First-principles data

With Tersoff (force field), we obtain for GeSi9 [I-4m2] (-0.8% [100] uniaxial strain) an energy difference ΔE with respect to the unstrained lattice of 0.564 meV per atom and an axial stress under uniaxial loading (tensile positive) of -1.112 GPa.
Calculations on HfZr2S3Se3 [P3m1] (-3% [11-20] uniaxial strain) with r2SCAN+D3(BJ) yield an energy difference ΔE with respect to the unstrained lattice of 9.200 meV per atom and an axial stress under uniaxial loading (tensile positive) of -4.130 GPa.
With PET-OMat-S (machine-learned potential), we obtain for Sn5Ge3Si2 [Cm] (biaxial ε∥ = +1%, (001) plane) an energy difference ΔE with respect to the unstrained lattice of 1.685 meV per atom and an average in-plane normal stress (+ tensile, − compressive) of 0.904 GPa.
With MACE-MPA-0 (machine-learned potential), we obtain for LaYRu4Sb4 [C2/m] (+1.5% uniaxial deformation along [001], cell otherwise fixed) an energy difference ΔE with respect to the unstrained lattice of 2.251 meV per atom and an axial stress under uniaxial loading (tensile positive) of 2.199 GPa.
With MACE-MPA-0 (machine-learned potential), we obtain for Hf6ZrTaN8 [Fmm2] ((100) plane strained biaxially by +3%, remaining dimensions unchanged) an energy difference ΔE with respect to the unstrained lattice of 38.86 meV per atom and an average in-plane normal stress (+ tensile, − compressive) of 16.59 GPa.
With GFN1-xTB (tight binding), we obtain for zinc-blende GeC (biaxial ε∥ = +2%, (001) plane) an energy difference ΔE with respect to the unstrained lattice of 8.653 meV per atom and an average in-plane normal stress (+ tensile, − compressive) of 5.470 GPa.
Calculations on CuCl [I41/amd] (+2.4% uniaxial strain along [100]) with PET-MAD-S 1.6 (machine-learned potential) yield an energy difference ΔE with respect to the unstrained lattice of 0.762 meV per atom and an axial stress under uniaxial loading (tensile positive) of 0.470 GPa.
With PET-MAD-S 1.6+D3(BJ) (machine-learned potential), we obtain for Be3CS [P3m1] (biaxial ε∥ = -1.2%, (0001) plane) (remark: doubtful: it relaxed to a cell whose proportions differ from the given one's by over 8%) an energy difference ΔE with respect to the unstrained lattice of 3.806 meV per atom and an average in-plane normal stress (+ tensile, − compressive) of -4.573 GPa.
Calculations on CdF2 [P42/mnm] (biaxial ε∥ = +1.2%, (001) plane) with DFT-PBE yield an energy difference ΔE with respect to the unstrained lattice of 1.105 meV per atom and an average in-plane normal stress (+ tensile, − compressive) of 0.967 GPa.
Calculations on AlCu [R-3m] (+2.4% uniaxial strain along [0001]) with EAM (force field) yield an energy difference ΔE with respect to the unstrained lattice of 4.620 meV per atom and an axial stress under uniaxial loading (tensile positive) of 4.704 GPa.
Calculations on Ti2AgCu [P4mm] ((001) plane strained biaxially by +1.5%, remaining dimensions unchanged) with EAM (force field) (remark: doubtful: it relaxed to a cell whose proportions differ from the given one's by over 8%) yield an energy difference ΔE with respect to the unstrained lattice of 4.346 meV per atom and an average in-plane normal stress (+ tensile, − compressive) of 2.777 GPa.
With PET-MAD-S 1.6 (machine-learned potential), we obtain for InAlO3 [P63/mmc] (biaxial ε∥ = +1%, (0001) plane) an energy difference ΔE with respect to the unstrained lattice of 2.314 meV per atom and an average in-plane normal stress (+ tensile, − compressive) of 3.346 GPa.
With DFT-PBE, we obtain for ZrTiSi4 [F222] (biaxial ε∥ = +2.4%, (001) plane) (remark: doubtful) an energy difference ΔE with respect to the unstrained lattice of 14.52 meV per atom.
With DFT-PBEsol, we obtain for LiGaVS4 [Imma] (biaxial ε∥ = +3%, (100) plane) (remark: doubtful) an energy difference ΔE with respect to the unstrained lattice of 9.686 meV per atom.
Calculations on Ca2MnFeSi2 [P-4m2] (shear strain of +4.5% between the [001] and [100] directions) with SevenNet-0 (machine-learned potential) yield an energy difference ΔE with respect to the unstrained lattice of 3.785 meV per atom and a shear stress τ of 1.370 GPa.
Calculations on Mn3Fe3Ga2 [C2/m] ((010) plane strained biaxially by +2.4%, remaining dimensions unchanged) with PET-OMat-S (machine-learned potential) yield an energy difference ΔE with respect to the unstrained lattice of 11.46 meV per atom and an average in-plane normal stress (+ tensile, − compressive) of 5.867 GPa.